{"formula": "hexagonal SbNbAs2I2", "sg": "P-6m2", "xc": "PBE+D3(BJ)", "calculated density [g cm⁻³]": 6.102, "mean NN distance [Å]": 2.884, "lattice parameter along the a axis [Å]": 3.889, "c lattice constant [Å]": 12.85, "mean I-site bond distance (CN = 3) [Å]": 3.190}
{"formula": "wurtzite gallium nitride", "case": "under biaxial strain of +1% in the (0001) plane", "xc": "GGA-PBE", "lattice parameter along the a axis [Å]": 3.251, "c lattice constant [Å]": 5.221, "calculated density [g cm⁻³]": 5.818, "mean NN distance [Å]": 1.978, "shortest center-to-vertex distance in the Ga coordination polyhedron [Å]": 1.978, "maximum first-shell bond length around gallium [Å]": 1.981, "measured": "unstrained GaN (P63mc): a = 3.19 Å (300 K); unstrained GaN (wurtzite, P63mc): density = 6.1 g/cm³ (300 K)"}
{"formula": "monoclinic MnZnTe2 (manganese zinc telluride)", "sg": "Cm", "xc": "mBJ", "maximum spin magnetic moment on a single atom [μB]": 4.223}
{"formula": "trigonal VTaN2 (vanadium tantalum nitride)", "sg": "P-3m1", "xc": "MACE-MPA-0 (machine-learned potential)", "atomic volume [Å³ per atom]": 10.0}